PET-MAD-S 1.6 (machine-learned potential) predicts that the (010) surface of Zn<sub>3</sub>CdS<sub>4</sub> in Amm2, No. 38 (14.0 Å film) has a surface formation energy of 1.4 J m-2.
WC predicts that the (0001) surface of rhombohedral Sb in R-3m, No. 166 (7.3 Å film) (remark: doubtful: it includes the strain energy of another functional's geometry) has a surface formation energy of 0.3 J m-2.
DFT (LDA) predicts that the (10-10) surface of Ag<sub>3</sub>Ca<sub>3</sub>P<sub>2</sub>As in P-62m, No. 189 (18.1 Å film) (remark: doubtful: it includes the strain energy of another functional's geometry) has a surface formation energy of 1.2 J m-2.
DFT-PBE gives the (0001) surface of D019 Fe<sub>3</sub>Ge (8.3 Å film) (remark: doubtful: it includes the strain energy of another functional's geometry) a surface formation energy of 1.9 J m-2.
PET-MAD-S 1.6 (machine-learned potential) predicts that the (11-20) surface of InAgTe<sub>2</sub> in R3m, No. 160 (9.3 Å film) has a surface formation energy of 0.2 J m-2.
DFT-PBE predicts that the (11-20) surface of MoTiN<sub>2</sub> in P-6m2, No. 187 (8.7 Å film) has a surface formation energy of 2.0 J m-2.
DFT-PBEsol gives the (110) surface of full-Heusler AlFeCo<sub>2</sub> (6.0 Å film) a surface formation energy of 2.6 J m-2.
EAM (force field) predicts that the (11-20) surface of Al<sub>3</sub>Co in R-3m, No. 166 (7.0 Å film) has a surface formation energy of 1.8 J m-2.
PET-OMat-S (machine-learned potential) gives the (11-20) surface of wurtzite AlN in P63mc (4.7 Å film) a surface formation energy of 2.3 J m-2.
BLYP predicts that the (010) surface of WCoP in Pnma, No. 62 (5.6 Å film) (remark: doubtful: it includes the strain energy of another functional's geometry) has a surface formation energy of 1.9 J m-2.
DFT (r2SCAN) gives the (001) surface of C54 TiSi2 in Fddd (4.2 Å film) a surface formation energy of 1.9 J m-2.
DFT-PBEsol predicts that the (010) surface of VZrSe<sub>4</sub> in Pc, No. 7 (19.0 Å film) has a surface formation energy of 1.0 J m-2.
DFT (r2SCAN) gives the (100) surface of AlGa<sub>2</sub>P<sub>2</sub>As in I-4m2, No. 119 (3.9 Å film) (remark: doubtful: it includes the strain energy of another functional's geometry) a surface formation energy of 0.7 J m-2.
DFT-PBEsol predicts that the (11-20) surface of SnPdNiAu in P3m1, No. 156 (4.0 Å film) has a surface formation energy of 1.1 J m-2.
DFT-PBE predicts that the (11-20) surface of GaIn<sub>2</sub>Sb<sub>3</sub> in P3m1, No. 156 (6.8 Å film) (remark: doubtful: it includes the strain energy of another functional's geometry) has a surface formation energy of 0.4 J m-2.
WC gives the (11-20) surface of rhombohedral Al4C3 in R-3m (5.0 Å film) (remark: doubtful: it includes the strain energy of another functional's geometry) a surface formation energy of 2.2 J m-2.
DFT-PBE predicts that the (10-10) surface of ZnMnTe<sub>2</sub> in P-3m1, No. 164 (10.7 Å film) has a surface formation energy of 0.3 J m-2.
DFT (r2SCAN) predicts that the (010) surface of Nb<sub>5</sub>TaP<sub>6</sub> in Imm2, No. 44 (5.0 Å film) (remark: doubtful: it includes the strain energy of another functional's geometry) has a surface formation energy of 2.8 J m-2.
DFT-PBEsol gives the (110) surface of Al<sub>2</sub>Sc<sub>3</sub>N<sub>5</sub> in I4/mmm, No. 139 (6.5 Å film) a surface formation energy of 1.2 J m-2.
MS2 predicts that the (11-20) surface of MgCdSSe in P3m1 (10.4 Å film) (remark: doubtful: it includes the strain energy of another functional's geometry) has a surface formation energy of 0.4 J m-2.
DFT (r2SCAN) gives the (010) surface of Ta3B4 in Immm (8.2 Å film) (remark: doubtful: it includes the strain energy of another functional's geometry) a surface formation energy of 3.8 J m-2.
DFT-PBEsol gives the (11-20) surface of CuCdSe<sub>2</sub> in R3m, No. 160 (8.0 Å film) a surface formation energy of 0.4 J m-2.
MACE-MPA-0 (machine-learned potential) predicts that the (010) surface of CoMnP in Pnma, No. 62 (3.4 Å film) has a surface formation energy of 2.0 J m-2.
DFT-PBE gives the (110) surface of CrB<sub>4</sub> in Immm, No. 71 (4.9 Å film) (remark: doubtful: it includes the strain energy of another functional's geometry) a surface formation energy of 2.4 J m-2.